At the harmonic transition-state theory on optB88-vdW//rev-vdW-DF2 level, the dissociation step Mo(CO)₄(a) → Mo(CO)₃(a) + CO(a) on the Si-terminated (10-11) slab of hexagonal MoSi₂ (remark: the same calculation in rev-vdW-DF2 missed its lab check on barriers) shows a log10 of the forward rate constant in s⁻¹ (200 °C) of 7.7, a log10 of the forward rate constant in s⁻¹ (300 °C) of 8.8, a log10 of the forward rate constant in s⁻¹ (400 °C) of 9.5 and a log10 of the backward rate constant in s⁻¹ (300 °C, per site at unit coverages) of 1.7. At the transition-state theory on HSE06-D3(BJ)//r²SCAN+rVV10 level, the reaction O-H* + Ru(EtCp)2 → O-Ru(EtCp)* + EtCpH (Ru(EtCp)2 = bis(ethylcyclopentadienyl)ruthenium) at a full inhibitor layer of butyltrihydroxysilane (bound by Si(nBu)(OH)3 → SiC4H11O3* + H*; 2.8 per nm²) on SiOCH model surface of methylated a-SiO$_{2}$ (2.8 Si-CH$_{3}$/nm², 1.4 OH/nm²) (1.45 nm² periodic slab, gas held at 10 Pa) (remark: not checked against measurements; a higher saddle may lie on the way; a lower path may exist; one patch of a glass that a learned potential made; the slab may have a lower form; with estimated vibrations) shows a log10 of the rate constant of the reaction from the adsorbed state in s⁻¹ (250 °C) of -27.5.